First-principles data

Ni3Cr2Sb(PO4)6 [R3, no. 146] was studied in r2SCAN+U, where its shear modulus equals 50.8 GPa, its Young's modulus equals 136 GPa, its Poisson ratio equals 0.34, its density equals 3.81 g/cm³, its hydrostatic bulk modulus equals 139 GPa and its universal anisotropy index equals 0.12.

Within r²SCAN, Cr3Rh2N [P4_132, no. 213] is found to have a shear modulus of 84.0 GPa, a Young's modulus of 217 GPa, a Poisson ratio of 0.29, a density of 8.53 g/cm³, a hydrostatic bulk modulus of 173 GPa and a universal anisotropy index of 0.06.

Within r²SCAN, SrPdIrO6 [P-31c, no. 163] is found to have a shear modulus of 41.7 GPa, a Young's modulus of 110 GPa, a Poisson ratio of 0.32, a density of 6.38 g/cm³, a hydrostatic bulk modulus of 95.1 GPa and a universal anisotropy index of 0.72.

La4YMg2 [R-3m, no. 166] was studied in r²SCAN, where its shear modulus equals 14.6 GPa, its Young's modulus equals 38.1 GPa, its Poisson ratio equals 0.31, its density equals 4.91 g/cm³, its hydrostatic bulk modulus equals 32.8 GPa and its universal anisotropy index equals 2.4.

Na2Al2Si3O10·2H2O [Fdd2, no. 43] was studied in r²SCAN, where its shear modulus equals 33.5 GPa, its Young's modulus equals 83.2 GPa, its Poisson ratio equals 0.24, its density equals 2.26 g/cm³, its hydrostatic bulk modulus equals 51.4 GPa and its universal anisotropy index equals 0.57. Experiment gives it a shear modulus of 27.4 GPa (natrolite, single crystal, 298 K, isotropic average), a Poisson's ratio of 0.25 (natrolite), a density of 2.25 g/cm³ (natrolite, specific gravity) and a bulk modulus of 46.6 GPa (natrolite, isotropic polycrystalline average).

Within r²SCAN, GaO [Imm2, no. 44] is found to have a shear modulus of 43.6 GPa, a Young's modulus of 110 GPa, a Poisson ratio of 0.26, a density of 4.65 g/cm³, a hydrostatic bulk modulus of 73.4 GPa and a universal anisotropy index of 0.83.

NaAlF4 [Cmcm] was studied in r²SCAN, where its shear modulus equals 44.7 GPa, its Young's modulus equals 112 GPa, its Poisson ratio equals 0.25, its density equals 2.95 g/cm³, its hydrostatic bulk modulus equals 70.8 GPa and its universal anisotropy index equals 0.62.

Mg4Pd2Ag3 [P-3m1, no. 164] was studied in r²SCAN, where its shear modulus equals 21.5 GPa, its Young's modulus equals 59.6 GPa, its Poisson ratio equals 0.38, its density equals 6.91 g/cm³, its hydrostatic bulk modulus equals 85.8 GPa and its universal anisotropy index equals 17.

Sc2MgCu2 [P4/mbm, no. 127] was studied in r²SCAN, where its shear modulus equals 21.7 GPa, its Young's modulus equals 59.6 GPa, its Poisson ratio equals 0.37, its density equals 4.40 g/cm³, its hydrostatic bulk modulus equals 79.0 GPa and its universal anisotropy index equals 0.24.

ScZrGe2 [Amm2, no. 38] was studied in r²SCAN, where its shear modulus equals 67.7 GPa, its Young's modulus equals 169 GPa, its Poisson ratio equals 0.25, its density equals 6.18 g/cm³, its hydrostatic bulk modulus equals 113 GPa and its universal anisotropy index equals 1.5.

Within r²SCAN, Y6AsP2S3 [C2/m, no. 12] is found to have a shear modulus of 61.2 GPa, a Young's modulus of 150 GPa, a Poisson ratio of 0.23, a density of 4.74 g/cm³, a hydrostatic bulk modulus of 91.0 GPa and a universal anisotropy index of 0.63.

Within r²SCAN, Y5Zn4In [P4/mmm, no. 123] is found to have a shear modulus of 38.7 GPa, a Young's modulus of 96.9 GPa, a Poisson ratio of 0.25, a density of 5.83 g/cm³, a hydrostatic bulk modulus of 65.2 GPa and a universal anisotropy index of 0.69.

Within r²SCAN, La3Ni4Zn4 [Immm] is found to have a shear modulus of 14.0 GPa, a Young's modulus of 39.6 GPa, a Poisson ratio of 0.42, a density of 7.51 g/cm³, a hydrostatic bulk modulus of 79.6 GPa and a universal anisotropy index of 16.

Within r²SCAN, AgPd3O6 [Cmmm] is found to have a shear modulus of 54.0 GPa, a Young's modulus of 148 GPa, a Poisson ratio of 0.37, a density of 7.60 g/cm³, a hydrostatic bulk modulus of 193 GPa and a universal anisotropy index of 3.3.

FeGeP6 [C2/m, no. 12] was studied in r²SCAN, where its shear modulus equals 90.5 GPa, its Young's modulus equals 216 GPa, its Poisson ratio equals 0.19, its density equals 4.07 g/cm³, its hydrostatic bulk modulus equals 117 GPa and its universal anisotropy index equals 0.16.

Sr2MnGaO5 [Ima2] was studied in r2SCAN+U, where its shear modulus equals 62.0 GPa, its Young's modulus equals 160 GPa, its Poisson ratio equals 0.29, its density equals 5.25 g/cm³, its hydrostatic bulk modulus equals 126 GPa and its universal anisotropy index equals 0.28.

Within r2SCAN+rVV10, Li2In2GeSe6 [Cc] is found to have a shear modulus of 15.9 GPa, a Young's modulus of 39.8 GPa, a Poisson ratio of 0.26, a density of 4.63 g/cm³, a hydrostatic bulk modulus of 26.7 GPa and a universal anisotropy index of 0.34. In experiments on it, the density is 4.642 g/cm³ (monoclinic, X-ray density).

FeO [C2/c, no. 15] was studied in r2SCAN+U, where its shear modulus equals 62.7 GPa, its Young's modulus equals 167 GPa, its Poisson ratio equals 0.33, its density equals 5.79 g/cm³, its hydrostatic bulk modulus equals 159 GPa and its universal anisotropy index equals 0.44. Experimentally, FeO (NaCl type, Fm-3m) has a bulk modulus of 153 GPa. Experimentally, FeO (cubic, Fm-3m) has a shear modulus of 46.8 GPa (single crystal, isotropic average from single-crystal constants, nonstoichiometric wüstite, zero-pressure value of linear fit, GHz ultrasonic interferometry). Experimentally, FeO (wüstite, Fm-3m) has a density of 5.7 g/cm³.

Sc3In7 [C2/m, no. 12] was studied in r²SCAN, where its shear modulus equals 36.7 GPa, its Young's modulus equals 93.1 GPa, its Poisson ratio equals 0.27, its density equals 6.87 g/cm³, its hydrostatic bulk modulus equals 67.3 GPa and its universal anisotropy index equals 0.10.

Within r²SCAN, BaIr2Ga3 [Cmcm, no. 63] is found to have a shear modulus of 51.6 GPa, a Young's modulus of 134 GPa, a Poisson ratio of 0.30, a density of 10.3 g/cm³, a hydrostatic bulk modulus of 111 GPa and a universal anisotropy index of 0.66.

Ba6ZrS8 [Fm-3m, no. 225] was studied in r2SCAN+rVV10, where its shear modulus equals 25.8 GPa, its Young's modulus equals 64.9 GPa, its Poisson ratio equals 0.26, its density equals 3.97 g/cm³, its hydrostatic bulk modulus equals 45.1 GPa and its universal anisotropy index equals 0.55.

Sc3Ru2Pt [P-3m1, no. 164] was studied in r²SCAN, where its shear modulus equals 72.7 GPa, its Young's modulus equals 189 GPa, its Poisson ratio equals 0.30, its density equals 8.87 g/cm³, its hydrostatic bulk modulus equals 157 GPa and its universal anisotropy index equals 0.10.

Within r2SCAN+rVV10, La2SeS2 [Cmc2_1, no. 36] is found to have a shear modulus of 33.6 GPa, a Young's modulus of 87.4 GPa, a Poisson ratio of 0.30, a density of 5.41 g/cm³, a hydrostatic bulk modulus of 72.4 GPa and a universal anisotropy index of 0.12.

NaV2O4 [C2/c, no. 15] was studied in r2SCAN+U, where its shear modulus equals 39.6 GPa, its Young's modulus equals 103 GPa, its Poisson ratio equals 0.29, its density equals 3.77 g/cm³, its hydrostatic bulk modulus equals 64.4 GPa and its universal anisotropy index equals 14.

Ti3AuC [Pm-3m] was studied in r²SCAN, where its shear modulus equals 122 GPa, its Young's modulus equals 299 GPa, its Poisson ratio equals 0.23, its density equals 8.11 g/cm³, its hydrostatic bulk modulus equals 183 GPa and its universal anisotropy index equals 0.19.

NaHg [Cmcm, no. 63] was studied in r²SCAN, where its shear modulus equals 8.1 GPa, its Young's modulus equals 21.5 GPa, its Poisson ratio equals 0.33, its density equals 7.39 g/cm³, its hydrostatic bulk modulus equals 21.2 GPa and its universal anisotropy index equals 0.53.

SrSnO3 [P4/mbm] was studied in r²SCAN, where its shear modulus equals 94.3 GPa, its Young's modulus equals 237 GPa, its Poisson ratio equals 0.26, its density equals 6.36 g/cm³, its hydrostatic bulk modulus equals 162 GPa and its universal anisotropy index equals 0.04. Experiment gives SrSnO3 (perovskite, Pnma) a density of 6.434 g/cm³ (from unit-cell volume).

C24H46Cl2P2Pd [P-1, no. 2] was studied in r2SCAN+rVV10, where its shear modulus equals 6.3 GPa, its Young's modulus equals 16.1 GPa, its Poisson ratio equals 0.29, its density equals 1.53 g/cm³, its hydrostatic bulk modulus equals 12.4 GPa and its universal anisotropy index equals 2.2.

Mg3As2 [R-3c, no. 167] was studied in r²SCAN, where its shear modulus equals 29.3 GPa, its Young's modulus equals 74.0 GPa, its Poisson ratio equals 0.26, its density equals 3.28 g/cm³, its hydrostatic bulk modulus equals 48.6 GPa and its universal anisotropy index equals 0.41. In experiments on Mg3As2 (Mn2O3 type, Ia-3), the density is 3.148 g/cm³.

Within r²SCAN, Cd2Re2O7 [Fd-3m, no. 227] is found to have a shear modulus of 89.7 GPa, a Young's modulus of 230 GPa, a Poisson ratio of 0.28, a density of 8.79 g/cm³, a hydrostatic bulk modulus of 178 GPa and a universal anisotropy index of 0.07. In the lab, it shows a density of 8.82 g/cm³ (pyrochlore, single crystal, pycnometry).

Within r²SCAN, Sr3Ag2Zn2 [C2/m, no. 12] is found to have a shear modulus of 11.8 GPa, a Young's modulus of 31.5 GPa, a Poisson ratio of 0.34, a density of 4.94 g/cm³, a hydrostatic bulk modulus of 31.9 GPa and a universal anisotropy index of 0.29.

Within r²SCAN, Sr2PtTeO6 [C2/m, no. 12] is found to have a shear modulus of 48.0 GPa, a Young's modulus of 128 GPa, a Poisson ratio of 0.33, a density of 7.10 g/cm³, a hydrostatic bulk modulus of 121 GPa and a universal anisotropy index of 2.2.